Relaxed structures from a DFT study of SiH2Cl2 adsorbed on Si-terminated tetragonal WSi2(112) precovered with 4.0 N(CH3)2 per nm²

They can include metastable forms and reference structures, such as a clean host or a free molecule. Learned potentials proposed many of the starting structures, and made any amorphous part.

A slab (C10Cl2H32N5Si61W24), relaxed in rev-vdW-DF2 with the first 48 atoms held:
134
Lattice="12.8777 0 0 -3.2607 9.6582 0 0 0 30" pbc="T T F"
Si 3.079 3.092 6
Si 9.518 3.092 6
Si -0.154 6.311 6
Si 6.285 6.311 6
Si 3.051 9.531 6
Si 9.49 9.531 6
Si 5.51 2.3 6.67
Si 11.949 2.3 6.67
Si 2.276 5.519 6.67
Si 8.715 5.519 6.67
Si -0.957 8.739 6.67
Si 5.482 8.739 6.67
W 1.479 1.485 7.321
W 7.918 1.485 7.321
W 4.685 4.705 7.321
W 11.124 4.705 7.321
W 1.451 7.924 7.321
W 7.89 7.924 7.321
Si 3.887 0.671 7.973
Si 10.326 0.671 7.973
Si 0.654 3.89 7.973
Si 7.093 3.89 7.973
Si 3.86 7.109 7.973
Si 10.299 7.109 7.973
Si 3.085 3.098 8.643
Si 9.524 3.098 8.643
Si -0.148 6.317 8.643
Si 6.29 6.317 8.643
Si 3.057 9.537 8.643
Si 9.496 9.537 8.643
W 5.493 2.283 9.294
W 11.932 2.283 9.294
W 2.26 5.503 9.294
W 8.699 5.503 9.294
W -0.973 8.722 9.294
W 5.465 8.722 9.294
Si 1.462 1.468 9.946
Si 7.901 1.468 9.946
Si 4.668 4.688 9.946
Si 11.107 4.688 9.946
Si 1.435 7.907 9.946
Si 7.874 7.907 9.946
Si 3.893 0.676 10.616
Si 10.332 0.676 10.616
Si 0.66 3.896 10.616
Si 7.099 3.896 10.616
Si 3.866 7.115 10.616
Si 10.304 7.115 10.616
W 3.081 3.096 11.258
W 9.525 3.093 11.262
W -0.144 6.313 11.25
W 6.283 6.323 11.266
W 3.056 9.531 11.262
W 9.492 9.536 11.259
Si 5.51 2.307 11.883
Si 11.951 2.296 11.882
Si 2.281 5.519 11.873
Si 8.713 5.524 11.887
Si -0.969 8.748 11.892
Si 5.473 8.747 11.892
Si 1.44 7.906 12.741
Si 1.454 1.445 12.805
Si 7.899 1.447 12.802
Si 4.672 4.669 12.777
Si 11.101 4.668 12.767
Si 7.884 7.901 12.767
W 3.914 0.694 13.146
W 7.113 3.908 13.144
W 10.32 7.118 13.133
W 10.357 0.696 13.164
W 0.678 3.913 13.166
W 3.878 7.135 13.171
Si -0.187 6.256 13.831
Si 3.068 3.01 13.87
Si 9.492 3.037 13.863
Si 6.298 6.258 13.863
Si 9.484 9.439 13.882
Si 3.03 9.484 13.877
Si 2.416 5.453 14.337
Si 5.682 2.271 14.505
Si 12.091 2.261 14.514
Si 8.977 5.409 14.52
Si -0.639 8.587 14.507
Si 5.73 8.642 14.516
N 5.519 2.389 16.233
H 8.58 1.095 16.288
N -0.734 2.265 16.252
H 0.569 3.912 16.325
H 6.477 4.262 16.322
N 8.934 5.454 16.266
H 8.437 7.505 16.266
N -0.689 8.481 16.256
N 5.498 8.649 16.256
H 1.781 0.769 16.409
H 4.463 0.574 16.482
H 10.933 0.557 16.497
H 5.422 6.556 16.514
H 9.35 3.414 16.572
H 0.228 6.614 16.613
H -1.554 6.561 16.696
H 7.141 0.224 16.875
C 8.249 0.216 16.86
C 5.783 3.645 16.91
C -0.664 7.182 16.921
H 3.893 7.401 16.877
C 5 7.474 16.946
C 4.656 1.519 17.008
C 0.05 3.225 17.008
C 8.574 6.672 16.972
H -2.55 9.153 17.044
C -1.493 9.472 16.956
C 11.421 1.335 17.1
H 4.844 4.222 17.061
C 9.217 4.341 17.149
H 3.678 2.007 17.209
H 7.629 6.536 17.532
H 0.806 2.713 17.636
H 2.228 5.604 17.591
H 10.649 1.855 17.698
H -0.59 3.82 17.687
H 10.147 4.517 17.726
H 9.354 6.961 17.703
H 12.109 0.845 17.814
H 8.606 0.311 17.903
H 6.223 3.46 17.908
H 8.4 4.183 17.877
H 5.12 1.289 17.986
H -0.606 7.33 18.012
H 5.282 7.52 18.015
H -1.099 9.645 17.975
Si 2.476 5.922 19.02
Cl 2.09 7.917 19.348
H 3.867 5.637 19.446
Cl 1.203 4.788 20.174

A slab (C10Cl2H32N5Si61W24), relaxed in rev-vdW-DF2 with the first 48 atoms held:
134
Lattice="12.8777 0 0 -3.2607 9.6582 0 0 0 30" pbc="T T F"
Si 3.079 3.092 6
Si 9.518 3.092 6
Si -0.154 6.311 6
Si 6.285 6.311 6
Si 3.051 9.531 6
Si 9.49 9.531 6
Si 5.51 2.3 6.67
Si 11.949 2.3 6.67
Si 2.276 5.519 6.67
Si 8.715 5.519 6.67
Si -0.957 8.739 6.67
Si 5.482 8.739 6.67
W 1.479 1.485 7.321
W 7.918 1.485 7.321
W 4.685 4.705 7.321
W 11.124 4.705 7.321
W 1.451 7.924 7.321
W 7.89 7.924 7.321
Si 3.887 0.671 7.973
Si 10.326 0.671 7.973
Si 0.654 3.89 7.973
Si 7.093 3.89 7.973
Si 3.86 7.109 7.973
Si 10.299 7.109 7.973
Si 3.085 3.098 8.643
Si 9.524 3.098 8.643
Si -0.148 6.317 8.643
Si 6.29 6.317 8.643
Si 3.057 9.537 8.643
Si 9.496 9.537 8.643
W 5.493 2.283 9.294
W 11.932 2.283 9.294
W 2.26 5.503 9.294
W 8.699 5.503 9.294
W -0.973 8.722 9.294
W 5.465 8.722 9.294
Si 1.462 1.468 9.946
Si 7.901 1.468 9.946
Si 4.668 4.688 9.946
Si 11.107 4.688 9.946
Si 1.435 7.907 9.946
Si 7.874 7.907 9.946
Si 3.893 0.676 10.616
Si 10.332 0.676 10.616
Si 0.66 3.896 10.616
Si 7.099 3.896 10.616
Si 3.866 7.115 10.616
Si 10.304 7.115 10.616
W 3.087 3.089 11.267
W 9.522 3.1 11.267
W -0.151 6.322 11.258
W 6.287 6.315 11.251
W 3.047 9.536 11.254
W 9.494 9.534 11.262
Si 5.516 2.297 11.883
Si 11.951 2.295 11.888
Si 2.284 5.51 11.891
Si 8.714 5.518 11.88
Si -0.96 8.744 11.868
Si 5.484 8.744 11.877
Si 1.436 7.919 12.729
Si 1.444 1.48 12.778
Si 7.872 1.454 12.811
Si 4.65 4.686 12.79
Si 11.095 4.69 12.775
Si 7.853 7.898 12.791
W 10.332 0.685 13.143
W 0.669 3.91 13.137
W 3.884 7.139 13.147
W 3.914 0.695 13.172
W 7.116 3.92 13.158
W 10.324 7.133 13.167
Si -0.191 6.285 13.844
Si 6.212 6.29 13.85
Si 3.018 3.096 13.883
Si 9.453 3.06 13.871
Si 3.005 9.504 13.868
Si 9.405 9.541 13.873
Si -1.013 8.862 14.323
Si 5.48 2.477 14.508
Si 11.82 2.548 14.512
Si 8.635 5.717 14.513
Si 2.167 5.802 14.508
Si 5.475 8.861 14.51
H 0.938 1.598 16.213
N 5.534 2.261 16.24
N 5.495 8.792 16.244
N 11.909 2.495 16.262
H 7.592 2.717 16.326
H 4.156 5.149 16.347
N 2.11 5.669 16.261
N 8.602 5.819 16.251
H 10.465 6.793 16.34
H 10.476 0.334 16.372
H 3.727 7.658 16.432
H 3.54 1.6 16.453
H 6.715 4.906 16.49
H 10.099 3.522 16.599
H 0.425 4.411 16.664
H 0.09 6.163 16.653
H 4.766 0.405 16.935
H 7.169 1.095 16.925
C 4.521 1.49 16.936
C 0.125 1.808 16.925
C 6.836 2.149 16.887
H 3.051 3.87 16.913
C 3.219 4.966 16.895
C 0.84 5.402 16.925
C 9.619 6.542 16.994
C 6.544 9.417 17.025
C 7.476 5.434 17.082
C 4.53 8.078 17.054
C 10.928 3.067 17.163
H -0.204 0.843 17.365
H 9.218 7.487 17.414
H 7.008 6.325 17.542
H 5.007 7.25 17.613
H 7.143 8.661 17.572
H 0.544 2.422 17.746
H 9.37 0.442 17.781
H 10.508 2.308 17.85
H 11.382 3.861 17.789
H 9.993 5.935 17.841
H 4.073 8.757 17.802
H 6.789 2.535 17.921
H 7.802 4.769 17.904
H 3.35 5.308 17.939
H 4.44 1.824 17.986
H 0.981 5.438 18.02
H 1.72 7.912 18.078
Cl -0.986 8.854 18.506
Si 0.825 8.181 19.225
H 0.564 6.996 20.077
Cl 1.696 9.625 20.408

A slab (C10Cl2H32N5Si61W24), relaxed in rev-vdW-DF2 with the first 48 atoms held:
134
Lattice="12.8777 0 0 -3.2607 9.6582 0 0 0 30" pbc="T T F"
Si 3.079 3.092 6
Si 9.518 3.092 6
Si -0.154 6.311 6
Si 6.285 6.311 6
Si 3.051 9.531 6
Si 9.49 9.531 6
Si 5.51 2.3 6.67
Si 11.949 2.3 6.67
Si 2.276 5.519 6.67
Si 8.715 5.519 6.67
Si -0.957 8.739 6.67
Si 5.482 8.739 6.67
W 1.479 1.485 7.321
W 7.918 1.485 7.321
W 4.685 4.705 7.321
W 11.124 4.705 7.321
W 1.451 7.924 7.321
W 7.89 7.924 7.321
Si 3.887 0.671 7.973
Si 10.326 0.671 7.973
Si 0.654 3.89 7.973
Si 7.093 3.89 7.973
Si 3.86 7.109 7.973
Si 10.299 7.109 7.973
Si 3.085 3.098 8.643
Si 9.524 3.098 8.643
Si -0.148 6.317 8.643
Si 6.29 6.317 8.643
Si 3.057 9.537 8.643
Si 9.496 9.537 8.643
W 5.493 2.283 9.294
W 11.932 2.283 9.294
W 2.26 5.503 9.294
W 8.699 5.503 9.294
W -0.973 8.722 9.294
W 5.465 8.722 9.294
Si 1.462 1.468 9.946
Si 7.901 1.468 9.946
Si 4.668 4.688 9.946
Si 11.107 4.688 9.946
Si 1.435 7.907 9.946
Si 7.874 7.907 9.946
Si 3.893 0.676 10.616
Si 10.332 0.676 10.616
Si 0.66 3.896 10.616
Si 7.099 3.896 10.616
Si 3.866 7.115 10.616
Si 10.304 7.115 10.616
W 3.051 9.536 11.247
W 3.085 3.095 11.253
W 9.516 3.1 11.271
W -0.149 6.316 11.264
W 6.288 6.31 11.256
W 9.496 9.536 11.265
Si 5.513 2.303 11.868
Si 11.943 2.305 11.89
Si 2.283 5.512 11.881
Si 8.708 5.528 11.887
Si -0.965 8.738 11.878
Si 5.491 8.741 11.876
Si 1.46 1.46 12.77
Si 7.895 1.461 12.779
Si 4.648 4.686 12.783
Si 11.112 4.68 12.791
Si 1.427 7.9 12.761
Si 7.859 7.888 12.823
W 10.336 0.684 13.147
W 0.681 3.908 13.146
W 3.883 7.145 13.141
W 3.908 0.69 13.159
W 7.114 3.918 13.17
W 10.329 7.132 13.166
Si 3.012 9.493 13.838
Si 3.022 3.062 13.866
Si 9.524 3.05 13.876
Si -0.163 6.257 13.869
Si 6.24 6.282 13.865
Si 9.456 9.486 13.864
Si 5.54 2.338 14.332
Si -0.73 2.214 14.53
Si 8.858 5.507 14.52
Si 2.322 5.644 14.497
Si -0.814 8.704 14.504
Si 5.464 8.863 14.509
N 2.481 5.412 16.232
H 4.565 5.767 16.206
N -0.725 8.673 16.241
N 5.287 9.001 16.231
N 12.098 2.217 16.283
N 8.626 5.551 16.257
H 8.866 7.649 16.308
H 10.218 0.607 16.38
H 3.514 0.875 16.359
H 11.026 4.039 16.372
H 3.495 7.892 16.38
H 0.416 0.493 16.52
H 8.161 3.505 16.498
H 0.491 4.815 16.54
H -1.734 6.833 16.465
H 4.103 4.107 16.678
H 1.691 3.528 16.831
C 3.82 5.179 16.761
C 1.494 4.617 16.937
C 8.37 6.846 16.875
H 7.282 7.072 16.898
C 9.411 0.208 17.009
C 11.353 3.216 17.026
C 7.957 4.475 16.972
H 6.855 4.614 16.99
C 4.154 8.52 16.996
C 0.048 9.654 16.986
C -0.113 1.245 17.126
C -1.148 7.549 17.059
H 1.019 9.24 17.32
H 8.837 1.061 17.426
H 3.56 9.372 17.386
H 10.448 2.781 17.495
H -0.273 7.014 17.479
H 12.051 0.717 17.789
H 0.639 1.736 17.777
H -0.911 3.647 17.839
H 3.869 5.46 17.828
H 2.754 0.325 17.884
H 8.746 6.862 17.915
H -1.772 7.893 17.906
H 4.494 7.924 17.865
H 6.595 9.319 17.863
H 8.313 4.438 18.018
H 1.505 4.858 18.017
H 2.013 7.261 18.448
Si 1.945 7.454 19.914
Cl 2.117 9.461 20.328
H 0.68 6.96 20.51
Cl 3.511 6.431 20.776

A slab (C10Cl2H32N5Si61W24), relaxed in rev-vdW-DF2 with the first 48 atoms held:
134
Lattice="12.8777 0 0 -3.2607 9.6582 0 0 0 30" pbc="T T F"
Si 3.079 3.092 6
Si 9.518 3.092 6
Si -0.154 6.311 6
Si 6.285 6.311 6
Si 3.051 9.531 6
Si 9.49 9.531 6
Si 5.51 2.3 6.67
Si 11.949 2.3 6.67
Si 2.276 5.519 6.67
Si 8.715 5.519 6.67
Si -0.957 8.739 6.67
Si 5.482 8.739 6.67
W 1.479 1.485 7.321
W 7.918 1.485 7.321
W 4.685 4.705 7.321
W 11.124 4.705 7.321
W 1.451 7.924 7.321
W 7.89 7.924 7.321
Si 3.887 0.671 7.973
Si 10.326 0.671 7.973
Si 0.654 3.89 7.973
Si 7.093 3.89 7.973
Si 3.86 7.109 7.973
Si 10.299 7.109 7.973
Si 3.085 3.098 8.643
Si 9.524 3.098 8.643
Si -0.148 6.317 8.643
Si 6.29 6.317 8.643
Si 3.057 9.537 8.643
Si 9.496 9.537 8.643
W 5.493 2.283 9.294
W 11.932 2.283 9.294
W 2.26 5.503 9.294
W 8.699 5.503 9.294
W -0.973 8.722 9.294
W 5.465 8.722 9.294
Si 1.462 1.468 9.946
Si 7.901 1.468 9.946
Si 4.668 4.688 9.946
Si 11.107 4.688 9.946
Si 1.435 7.907 9.946
Si 7.874 7.907 9.946
Si 3.893 0.676 10.616
Si 10.332 0.676 10.616
Si 0.66 3.896 10.616
Si 7.099 3.896 10.616
Si 3.866 7.115 10.616
Si 10.304 7.115 10.616
W 3.081 3.096 11.259
W 9.525 3.093 11.261
W -0.144 6.313 11.25
W 6.283 6.323 11.265
W 3.056 9.531 11.262
W 9.492 9.536 11.259
Si 5.509 2.307 11.884
Si 11.951 2.296 11.882
Si 2.281 5.519 11.873
Si 8.713 5.524 11.887
Si -0.969 8.747 11.892
Si 5.473 8.747 11.893
Si 1.44 7.906 12.742
Si 1.454 1.445 12.805
Si 7.9 1.448 12.8
Si 4.672 4.669 12.777
Si 11.101 4.668 12.767
Si 7.884 7.901 12.767
W 3.914 0.693 13.146
W 7.113 3.909 13.144
W 10.319 7.118 13.134
W 10.357 0.696 13.164
W 0.678 3.914 13.166
W 3.878 7.136 13.171
Si -0.187 6.256 13.831
Si 3.068 3.009 13.871
Si 9.492 3.037 13.862
Si 6.297 6.258 13.862
Si 9.485 9.44 13.882
Si 3.03 9.485 13.878
Si 2.416 5.453 14.336
Si 5.688 2.267 14.505
Si 12.09 2.262 14.514
Si 8.977 5.409 14.521
Si -0.642 8.587 14.508
Si 5.733 8.641 14.517
N 5.52 2.389 16.233
H 8.585 1.093 16.288
N -0.735 2.27 16.252
H 0.556 3.926 16.322
H 6.424 4.29 16.313
N 8.928 5.45 16.266
H 8.48 7.512 16.269
N -0.69 8.48 16.258
N 5.5 8.647 16.256
H 1.775 0.766 16.413
H 4.495 0.556 16.486
H 10.94 0.555 16.5
H 5.419 6.555 16.515
H 9.28 3.397 16.569
H 0.233 6.615 16.607
H -1.549 6.558 16.706
H 7.147 0.225 16.88
C 8.255 0.215 16.862
C 5.732 3.663 16.895
C -0.657 7.182 16.922
H 3.892 7.404 16.881
C 5 7.474 16.948
C 4.667 1.508 17.008
C 0.039 3.238 17.006
H 4.774 4.217 17.011
C 8.586 6.674 16.973
C -1.494 9.469 16.96
C 11.423 1.339 17.101
C 9.17 4.327 17.148
H -2.55 9.148 17.053
H 3.679 1.978 17.195
H 7.63 6.559 17.519
H 0.796 2.734 17.64
H 2.217 5.626 17.598
H 10.646 1.856 17.695
H -0.608 3.833 17.68
H 10.1 4.474 17.734
H 9.362 6.94 17.716
H 12.112 0.855 17.819
H 8.614 0.311 17.903
H 6.151 3.507 17.906
H 8.342 4.191 17.868
H 5.128 1.294 17.991
H -0.59 7.331 18.013
H 5.283 7.52 18.016
H -1.096 9.643 17.977
Si 2.477 5.927 19.028
H 3.87 5.634 19.44
Cl 2.1 7.921 19.38
Cl 1.208 4.786 20.179

A slab (C10Cl2H32N5Si61W24), relaxed in rev-vdW-DF2 with the first 48 atoms held:
134
Lattice="12.8777 0 0 -3.2607 9.6582 0 0 0 30" pbc="T T F"
Si 3.079 3.092 6
Si 9.518 3.092 6
Si -0.154 6.311 6
Si 6.285 6.311 6
Si 3.051 9.531 6
Si 9.49 9.531 6
Si 5.51 2.3 6.67
Si 11.949 2.3 6.67
Si 2.276 5.519 6.67
Si 8.715 5.519 6.67
Si -0.957 8.739 6.67
Si 5.482 8.739 6.67
W 1.479 1.485 7.321
W 7.918 1.485 7.321
W 4.685 4.705 7.321
W 11.124 4.705 7.321
W 1.451 7.924 7.321
W 7.89 7.924 7.321
Si 3.887 0.671 7.973
Si 10.326 0.671 7.973
Si 0.654 3.89 7.973
Si 7.093 3.89 7.973
Si 3.86 7.109 7.973
Si 10.299 7.109 7.973
Si 3.085 3.098 8.643
Si 9.524 3.098 8.643
Si -0.148 6.317 8.643
Si 6.29 6.317 8.643
Si 3.057 9.537 8.643
Si 9.496 9.537 8.643
W 5.493 2.283 9.294
W 11.932 2.283 9.294
W 2.26 5.503 9.294
W 8.699 5.503 9.294
W -0.973 8.722 9.294
W 5.465 8.722 9.294
Si 1.462 1.468 9.946
Si 7.901 1.468 9.946
Si 4.668 4.688 9.946
Si 11.107 4.688 9.946
Si 1.435 7.907 9.946
Si 7.874 7.907 9.946
Si 3.893 0.676 10.616
Si 10.332 0.676 10.616
Si 0.66 3.896 10.616
Si 7.099 3.896 10.616
Si 3.866 7.115 10.616
Si 10.304 7.115 10.616
W 3.05 9.536 11.246
W 3.085 3.095 11.255
W 9.517 3.1 11.272
W -0.15 6.316 11.262
W 6.289 6.31 11.255
W 9.496 9.535 11.265
Si 5.515 2.302 11.868
Si 11.942 2.304 11.89
Si 2.283 5.511 11.88
Si 8.707 5.529 11.889
Si -0.965 8.739 11.879
Si 5.493 8.741 11.877
Si 1.461 1.459 12.768
Si 7.894 1.464 12.78
Si 4.646 4.688 12.781
Si 11.112 4.679 12.786
Si 1.427 7.9 12.759
Si 7.858 7.889 12.827
W 10.336 0.684 13.149
W 0.68 3.909 13.146
W 3.882 7.145 13.137
W 3.908 0.689 13.161
W 7.112 3.918 13.167
W 10.33 7.133 13.169
Si 3.01 9.5 13.833
Si 3.014 3.066 13.873
Si 9.524 3.051 13.878
Si -0.168 6.256 13.866
Si 6.236 6.282 13.865
Si 9.457 9.485 13.864
Si 5.506 2.373 14.332
Si -0.72 2.208 14.528
Si 8.866 5.495 14.52
Si 2.296 5.674 14.491
Si -0.808 8.708 14.512
Si 5.439 8.884 14.512
N 2.436 5.484 16.226
H 4.527 5.786 16.213
N -0.709 8.652 16.247
N 5.261 9.017 16.237
N 12.117 2.211 16.279
N 8.608 5.537 16.257
H 8.742 7.646 16.288
H 10.245 0.55 16.39
H 3.778 0.701 16.365
H 11.035 4.029 16.375
H 3.425 7.977 16.383
H 0.443 0.494 16.511
H 8.223 3.475 16.506
H 0.419 4.999 16.547
H -1.851 6.888 16.454
H 4.015 4.169 16.779
C 3.758 5.251 16.789
C 8.268 6.826 16.849
H 7.171 6.998 16.833
H 6.848 4.531 16.921
C 9.424 0.181 17.019
C 11.379 3.211 17.028
H 1.56 3.697 16.981
C 7.955 4.441 16.956
C 1.406 4.798 16.98
C 4.096 8.597 16.994
C 0.118 9.567 17.014
C -0.082 1.246 17.119
C -1.274 7.596 17.067
H 8.891 1.056 17.444
H 3.527 9.479 17.352
H 10.486 2.773 17.518
H 0.971 9.033 17.479
H -0.47 7.037 17.584
H 2.793 0.381 17.826
H 12.089 0.72 17.793
H 0.673 1.743 17.762
H -0.874 3.647 17.826
H 3.797 5.598 17.838
H -1.945 8.012 17.843
H 8.609 6.873 17.9
H 4.396 8.01 17.883
H 6.588 9.267 17.868
H 8.265 4.431 18.017
H 1.413 5.143 18.031
Cl 10.474 5.46 19.913
H 0.278 6.531 20.043
Cl 0.366 3.718 20.708
Si -0.55 5.558 20.796
H -0.727 5.923 22.22

A slab (C10H30N5Si60W24), relaxed in rev-vdW-DF2 with the first 48 atoms held:
129
Lattice="12.8777 0 0 -3.2607 9.6582 0 0 0 30" pbc="T T F"
Si 3.079 3.092 6
Si 9.518 3.092 6
Si -0.154 6.311 6
Si 6.285 6.311 6
Si 3.051 9.531 6
Si 9.49 9.531 6
Si 5.51 2.3 6.67
Si 11.949 2.3 6.67
Si 2.276 5.519 6.67
Si 8.715 5.519 6.67
Si -0.957 8.739 6.67
Si 5.482 8.739 6.67
W 1.479 1.485 7.321
W 7.918 1.485 7.321
W 4.685 4.705 7.321
W 11.124 4.705 7.321
W 1.451 7.924 7.321
W 7.89 7.924 7.321
Si 3.887 0.671 7.973
Si 10.326 0.671 7.973
Si 0.654 3.89 7.973
Si 7.093 3.89 7.973
Si 3.86 7.109 7.973
Si 10.299 7.109 7.973
Si 3.085 3.098 8.643
Si 9.524 3.098 8.643
Si -0.148 6.317 8.643
Si 6.29 6.317 8.643
Si 3.057 9.537 8.643
Si 9.496 9.537 8.643
W 5.493 2.283 9.294
W 11.932 2.283 9.294
W 2.26 5.503 9.294
W 8.699 5.503 9.294
W -0.973 8.722 9.294
W 5.465 8.722 9.294
Si 1.462 1.468 9.946
Si 7.901 1.468 9.946
Si 4.668 4.688 9.946
Si 11.107 4.688 9.946
Si 1.435 7.907 9.946
Si 7.874 7.907 9.946
Si 3.893 0.676 10.616
Si 10.332 0.676 10.616
Si 0.66 3.896 10.616
Si 7.099 3.896 10.616
Si 3.866 7.115 10.616
Si 10.304 7.115 10.616
W 3.088 3.089 11.267
W 9.521 3.101 11.268
W -0.151 6.322 11.258
W 6.287 6.315 11.252
W 3.047 9.537 11.253
W 9.494 9.535 11.262
Si 5.514 2.299 11.884
Si 11.951 2.294 11.89
Si 2.285 5.512 11.888
Si 8.713 5.518 11.882
Si -0.959 8.744 11.868
Si 5.485 8.744 11.878
Si 1.435 7.916 12.736
Si 1.442 1.481 12.78
Si 7.872 1.455 12.805
Si 4.65 4.686 12.796
Si 11.093 4.692 12.768
Si 7.855 7.9 12.789
W 10.331 0.687 13.146
W 0.669 3.913 13.135
W 3.885 7.139 13.143
W 3.915 0.696 13.174
W 7.114 3.918 13.163
W 10.324 7.134 13.165
Si -0.192 6.284 13.844
Si 3.017 3.098 13.883
Si 9.448 3.062 13.873
Si 6.212 6.294 13.851
Si 3.006 9.502 13.863
Si 9.4 9.544 13.878
Si -1.027 8.875 14.321
Si 5.489 2.455 14.517
Si 11.803 2.597 14.512
Si 8.631 5.729 14.513
Si 2.167 5.792 14.505
Si 5.464 8.875 14.512
H 1.007 1.812 16.167
N 5.469 8.812 16.247
N 5.536 2.236 16.25
N 11.923 2.572 16.257
H 7.566 2.796 16.342
H 4.145 5.039 16.327
N 2.149 5.718 16.256
N 8.606 5.842 16.252
H 10.505 6.742 16.334
H 10.458 0.343 16.38
H 3.713 7.654 16.42
H 3.57 1.504 16.458
H 6.693 4.989 16.502
H 10.038 3.436 16.634
H 0.208 6.469 16.594
C 0.195 1.96 16.897
C 6.834 2.208 16.913
C 3.211 4.966 16.905
H 4.83 0.375 17.015
H 7.219 1.173 16.987
C 4.545 1.447 16.962
H 2.959 3.889 16.998
H 0.408 4.752 17.044
C 0.912 5.738 17.02
C 9.645 6.544 16.988
C 4.499 8.095 17.049
C 6.517 9.433 17.032
C 7.469 5.503 17.087
C 10.916 3.059 17.18
H -0.058 0.972 17.336
H 9.279 7.514 17.381
H 7.024 6.414 17.532
H 4.98 7.281 17.624
H 7.109 8.675 17.583
H 0.586 2.599 17.712
H 9.345 0.463 17.784
H 11.313 3.894 17.791
H 9.987 5.939 17.849
H 4.017 8.773 17.782
H 10.582 2.27 17.88
H 6.757 2.624 17.934
H 7.773 4.842 17.92
H 3.399 5.361 17.921
H 4.432 1.823 17.996
H 1.124 6.046 18.06
